Computed values

B1WC gives BaPtF in R-3m, rhombohedral a theoretical band gap of 1.09 eV.

HISS gives CrFeCoSn in F-43m, cubic a theoretical band gap of 0.00 eV.

HLE16 gives Al3GaS3Se3 in R3 a mean electronic relative permittivity of 7.737 and a long-wavelength refractive index (mean over directions) of 2.781.

PBEsol gives BAlAs2 in Pmm2, orthorhombic (-1.5% isotropic strain within the (001) plane) a theoretical band gap of 0.00 eV.

HSE06+D3 gives TiSe2Cl2 in P-1, triclinic (lattice fixed to that of ZrSe2Cl2) a lowest optical phonon at the zone centre (negative if imaginary) of 57.58 cm⁻¹.

r2SCAN predicts that Sn7Se2Te5 in C2/m, monoclinic has a lattice constant a of 14.78 Å, a lattice constant b of 4.433 Å, a lattice constant c of 13.28 Å, a density of 6.246 g/cm³, a mean distance to the nearest neighbour of 3.067 Å and a β of the conventional cell of 96.33 °.

r2SCAN gives RhPdNi2Ge2 in P4mm a density of states within about 0.4 eV of the Fermi level of 0.408 states/eV per atom.

AM05 predicts that ScPt2Ga in I-4m2, tetragonal has a formation energy of -0.95 eV per atom.

PET-OMAD-S (machine-learned potential) gives LiHfSe2 in P-3m1 a volume of 19.1 Å³ per atom.

r2SCAN gives PbClBr in P4/nmm (remark: without LO-TO splitting) a highest zone-center phonon frequency of 174 cm⁻¹.

HSE06 predicts that Ti3NbC4 in R-3m, rhombohedral (remark: without LO-TO splitting) has a highest zone-center phonon frequency of 754 cm⁻¹.

PBEsol gives Hf4Ru in I4/m, tetragonal (at 6 gigapascals) a density of states within about 0.2 eV of the Fermi level of 1.006 states/eV per atom.